When La on Hf's site next to W on Hf's site in monoclinic HfO2 [P21/c] (charge +2, spin 1/2, about C1 symmetry, nucleus: Hf with 7 O at 2.01 to 2.24 Å, 2.22 Å from the atom with the most spin) is calculated with DD-PBE0 on HSE06 geometries (remark: the isotropic part lacks core polarization), the isotropic ¹⁷⁷Hf hyperfine coupling a is -8.27 MHz and the axial ¹⁷⁷Hf hyperfine coupling b (A∥ = a + 2b) is -0.42 MHz. When the reaction O-Ta(NtBu)(NMe2)2* + NH3 → O-Ta(NtBu)(NH2)(NMe2)* + HNMe2 (co-reactant's ligand exchange; following O-H* + Ta(NtBu)(NMe2)3 → O-Ta(NtBu)(NMe2)2* + HNMe2; the grafted Ta is bonded to one O of the surface) on (101) face of α-cristobalite (SiO2) bearing 4.9 single silanols (≡Si–OH) per square nanometre (1.63 nm² supercell) is calculated with transition-state theory on r2SCAN+rVV10 (remark: this method missed its lab check on barriers; a lower path may exist), the log10 of the rate constant of crossing the barrier in s⁻¹ (from the adsorbed state, 300 °C) is 6.2 and the log10 of the rate constant of crossing the barrier in s⁻¹ (from the adsorbed state, 400 °C) is 7.2. When an O atom (bonded to 2 In and 1 Zn at 1.92 to 2.14 Å) in amorphous In-Zn oxide (In:Zn = 1:5) (defect-free, quenched sample 6) is calculated with HSE06 on r2SCAN geometries (remark: such values missed their lab check; a learned potential made the glass; the sign means little, as η is near 1), the quadrupole coupling C_Q of ¹⁷O is 3.58 MHz. When O migration toward the Ni/Si-terminated (010) face of NiSi from just beneath it (b < a < c setting, least strongly bound atom of a 10.4 nm⁻² O adlayer (6/cell), the rest staying adsorbed, lowest-energy site 2.15–4.3 Å deep → lowest-energy site ≤ 2.15 Å deep) is calculated with r2SCAN+rVV10 on rescaled rev-vdW-DF2 geometries (remark: not checked against measurements), the overall barrier (without zero-point energy) is 0.36 eV. When the Zn–Zr complex (ZnGa–ZrGa) in beta-gallium sesquioxide [C2/m, #12] (charge +1, spin 1/2, on the Ga site with 4 O at a mean 1.84 Å and the Ga site with 6 O at a mean 2.00 Å, about C1 symmetry, nucleus: Zr with 6 O at 1.97 to 2.21 Å, part of the defect, 4.67 Å from the atom with the most spin) is calculated with PBEsol on HSE06 geometries (remark: the isotropic part is numerically unsure by about 3 MHz; the isotropic part lacks core polarization), the isotropic ⁹¹Zr hyperfine coupling a is 0.34 MHz. We ran DFT (r2SCAN) on diffusion of the pair of substitutional Cu and a vacancy on Si sites along the coincidence interface of tetragonal WSi2(110) with Ti-terminated TiN(111) (4:9 coincidence cell, rotation angle 0.2°, TiN strained by 1.2% and 0.4%) (remark: this method missed its lab check; an idealized interface) and found that its migration barrier (along [-111]) is 1.81 eV, its migration barrier (in the plane, perpendicular to [-111]) is 1.81 eV, its migration barrier in the easiest direction minus the bulk's is 1.24 eV and its migration barrier in the easiest direction minus the bulk's, plus the segregation energy is 0.60 eV. We ran HSE06 on r2SCAN geometries on rutile-phase GeO2 (space group P42/mnm) with 6.25% of the Ge atoms replaced by Ti (2.2×10²¹ cm⁻³) (periodic dopants in the neutral charge state, lattice vectors of the r2SCAN-relaxed undoped host, spin-orbit effects omitted) (remark: not checked against measurements) and found that its dopant scattering potential for electrons (rms matrix element times cell volume, between states 0.90 Å⁻¹ apart and 1.89 eV from the band edge) is 43 eV Å³. When the reaction AlCl3(g) → AlCl2* + Cl* (dissociative adsorption) at two bonded surface atoms (bare Ge and bare Ge) on Ge(110) with H termination away from the reaction site (1.36 nm² surface cell) is calculated with RPBE//r2SCAN+rVV10 (remark: r2SCAN+rVV10 missed its lab check on barriers), the activation barrier (from the adsorbed state) is 0.24 eV, the transition-state energy (relative to the separated reactants) is -0.29 eV and the reverse barrier is 0.00 eV. We ran r2SCAN+rVV10 on the GaN(10-10) surface carrying 8.1 adsorbed hydrogen atoms per nm², with no adsorbates beforehand (0.99 nm² surface cell) and found that its mean Bader charge before the modification (surface Ga bonded to 1 H of the added atoms) is 1.55 e, its mean Bader charge after the modification (surface Ga bonded to 1 H of the added atoms) is 1.51 e, its mean length of the intact back bonds to N before the modification (surface Ga bonded to 1 H of the added atoms) is 1.867 Å and its mean length of the intact back bonds to N after the modification (surface Ga bonded to 1 H of the added atoms) is 1.963 Å. When a Ga atom (neighbours O at 1.86, 1.89, 2.02 and 2.21 Å; H at 1.59 Å; nearest metal Ga at 2.84 Å; 1.59 Å from the defect) at an O vacancy holding two H (charge 0; as two H on metals; the missing O was bonded to 2 Ga and 1 Zn; nearest metals Ga at 1.8 Å, Ga at 2.1 Å, Zn at 2.1 Å, Ga at 3.5 Å and Zn at 3.7 Å) in gallium zinc oxide (amorphous, 1 Ga per 1 Zn) is calculated with LAK ΔSCF on r2SCAN geometries (remark: not checked against measurements; a learned potential made the glass), the core-level Ga 2p binding-energy shift (relative to its element's mean in the defect-free film) is 0.33 eV. We ran LAK with a full core hole on r2SCAN geometries on an O atom (neighbours Ga at 1.83 Å (which has 5 O), Zn at 1.88 Å (4 O), Zn at 1.94 Å (4 O)) in gallium zinc oxide (amorphous, 1 Ga per 2 Zn) (quenched sample no. 6, free of defects, convolved with a 1 eV broadening function, energies calibrated on the observed peak of ZnO) (remark: not checked against measurements; a learned potential made the glass) and found that its peak cross-section of the O K-edge absorption (1st of 4 peaks) is 0.83 Mb, its peak cross-section of the O K-edge absorption (2nd of 4 peaks) is 0.81 Mb, its peak cross-section of the O K-edge absorption (3rd of 4 peaks) is 0.85 Mb and its peak cross-section of the O K-edge absorption (4th of 4 peaks) is 0.42 Mb. When a Zn atom (bonded to 4 O; 3.09 Å from the defect) at an O vacancy with one H 4.1 Å away (charge -1; as H on metal; the missing O was bonded to 1 In and 3 Zn; the metals nearest to the vacant site are In at 1.4 Å, Zn at 1.8 Å, Zn at 2.1 Å, Zn at 2.7 Å and Zn at 3.3 Å) in amorphous In-Zn oxide (In:Zn = 1:3) is calculated with LAK on r2SCAN geometries (remark: such values missed their lab check; a learned potential made the glass; it may ionize in a larger cell; metals trap two of the electrons, and in HSE06 such forms are almost never as stable as charge +1), the quadrupole coupling C_Q of ⁶⁷Zn is -26.1 MHz.